Ti₆In₂Ge in P-62m; DFT (r2SCAN); Ti-3d N(E_F) per eV per Ti atom: 0.91; In-5s N(E_F) per eV per In atom: 0.019; In-5p N(E_F) per eV per In atom: 0.18; Ge-4s N(E_F) per eV per Ge atom: 0.003; Ge-4p N(E_F) per eV per Ge atom: 0.056
Ca3Mo2Si4O14 in C2/c; r2SCAN+U shifted to the HSE06 gap; direct absorption edge (α = 1 μm⁻¹): 3.94 eV; computed E_onset − E_g: 0.74 eV; direct absorption edge (α = 10 μm⁻¹): 4.27 eV; optical absorption coefficient for vertical transitions at a wavelength of 589 nm: 0.00 per μm; theoretical maximum power conversion efficiency of a 0.5 μm thick solar cell from direct absorption: 0.1 %
Pd2TiTe3 in P21/m; r2SCAN+rVV10; mean atoms-in-molecules (AIM) basin volume for Pd: 19.2 Å³; mean atoms-in-molecules (AIM) basin volume for Ti: 10.8 Å³; mean atoms-in-molecules (AIM) basin volume for Te: 32.4 Å³
CmVS₃ in Pnma; DFT (r2SCAN); m_e*: 0.84 m0
Y₅Pd₄Au in P4/mmm; DFT (r2SCAN); reflectance at 450 nm: 30 %; reflectance at 550 nm: 44 %; reflectance at 633 nm: 61 %; reflectance at 650 nm: 63 %
C₈H₈Br₂CoN₂S₂ in C2/c; r2SCAN+rVV10; bulk-to-shear modulus ratio: 1.93; longitudinal sound velocity v_L: 3.69 km/s; transverse sound velocity: 2.04 km/s; average sound velocity: 2.27 km/s; Debye temperature T_D: 289 K; minimum lattice thermal conductivity: 0.79 W m⁻¹ K⁻¹
KTlFe₂Br₈ in P-1; r2SCAN+U+rVV10 shifted to the HSE06 gap; long-wavelength index of refraction: 1.91; clamped-ion dielectric permittivity ε(∞): 3.64; n at 589 nm: 2.03; Δn (long-wavelength limit): 0.066; Δn(589 nm): 0.082; Abbe number (ν_d): 8.0
Mo2AlB2 in P4/mbm; DFT (r2SCAN); interband ε_2 averaged over 800–2500 nm: 11
Nb₄InGeC₂ in P-6m2; DFT (r2SCAN); Nb 4d electron count per atom (filled states): 4.1; E_F-referenced center of mass of the occupied Nb 4d partial DOS: -3.24 eV; In 5s electron count per atom (filled states): 1.1; E_F-referenced center of mass of the occupied In 5s partial DOS: -5.98 eV; In 5p electron count per atom (filled states): 2.1; E_F-referenced center of mass of the occupied In 5p partial DOS: -3.21 eV
Sr₂Pd₃Zn in P6₃/mmc; DFT (r2SCAN); unscreened Drude plasma energy: 3.38 eV; lowest principal unscreened plasma frequency: 3.29 eV; lowest plasmon energy: 7.59 eV; quasi-static Q_LSPR (−ε_1/ε_2) at 633 nm: 0.23; α_s (opaque sample): 42 %; light transmittance τ_v of a 10 nm layer: 32 %
Y₃TiNi₈ in R3m; DFT (r2SCAN); density of states at the Fermi level: 0.66 per eV per atom
YbRuIrSi2 in I-4m2; DFT (r2SCAN); volume-specific absorption cross-section σ_abs/V of a small sphere in H₂O (400–700 nm): 18 μm²/μm³; volume-specific absorption cross-section σ_abs/V of a small sphere in H₂O (700–1350 nm): 7.7 μm²/μm³